Simulation summary

Cu in Fm-3m (at 3 GPa) was studied in GGA-PBE, where its near-Fermi-level density of states (DOS, window half-width ≈ 0.2 eV) equals 0.294 states/eV per atom, its mean magnitude of the group velocity on the Fermi surface equals 10.96 10⁵ m/s, its Drude plasma energy ħω_p averaged over directions equals 9.161 eV and its (ρλ)_avg over directions equals 6.460 10⁻¹⁶ Ω m². Experimentally, Cu (Fm-3m) at ambient pressure has a plasma energy of 8.9 eV.
h-BN in P63/mmc (+3% uniaxial strain along [1-100], other dimensions held) was studied in LDA, where its calculated energy gap equals 3.17 eV. As measured, unstrained BN (hexagonal, P63/mmc) has a band gap of 5.8 eV (direct).
A freestanding sheet of Hf1 Se4 Sn1 was studied in GGA-PBEsol (remark: without LO-TO splitting), where its highest Γ-point phonon frequency equals 232 cm⁻¹.
Within HSE, BiScSe2Te in R3m is found to have a calculated energy gap of 1.73 eV.
Co1 Fe2 Ni1 in R-3m, #166 was studied in GGA-PBEsol, where its near-Fermi-level density of states (DOS, window half-width ≈ 0.2 eV) equals 1.276 states/eV per atom, its mean magnitude of the group velocity on the Fermi surface equals 2.383 10⁵ m/s and its largest single-site spin moment (m_max) equals 2.369 μB.
Within LDA, IrCo in P63/mmc (+3.6% biaxial strain in the (0001) plane) (remark: not the ground state) is found to have a magnetization M of 0.80 μB per atom.
Ag2 Bi1 in P6/mmm, #191 was studied in r²SCAN, where its volume equals 22.3 Å^3/atom.
Within PBE+U, Cr1 O3 Rb2 in Cmce, #64 is found to have a magnetization M of 0.00 μB per atom.
Within GGA-PBEsol, TiSi2O6 in C2 (+1% uniaxial strain along [010]) (remark: doubtful) is found to have an effective mass of electrons of 5.18 m_0.
A freestanding sheet of platinum dioxide was studied in r2SCAN+rVV10, where its E_vac − E_VBM equals 7.34 eV.
L12 MnZn3 in Pm-3m was studied in r²SCAN (remark: not the ground state; doubtful), where its bulk modulus B equals 91 GPa.
Co2ZnAs in Fm-3m was studied in GGA-PBEsol, where its magnetization M equals 0.32 μB per atom.